r2SCAN with spin–orbit coupling run on Mo3Te2S4 (space group P3m1) (remark: The undoped crystal's own electrons and holes change the coefficient by 10 μV/K or more up to 10²⁰ per cm³ at 300 K, up to 10²¹ at 600 K and up to 10²¹ at 900 K, and the second set's often at heavier doping and lower temperature too. Those values, of which some even have their sign reversed, hang on the overlap, and on giving electrons and holes the same relaxation time. r2SCAN can close a real gap. HSE06 gives these bands no gap) finished: undoped Seebeck coefficient (a, 300 K) = 10 μV/K, undoped Seebeck coefficient (a, 600 K) = 0 μV/K, undoped Seebeck coefficient (a, 900 K) = -9 μV/K
r2SCAN meta-GGA run on calcium dicarbide (space group Immm) finished: strongest infrared line = 275 cm-1, strongest infrared line's intensity = 375 km/mol, total infrared intensity = 1051 km/mol, highest polar longitudinal frequency = 433 cm-1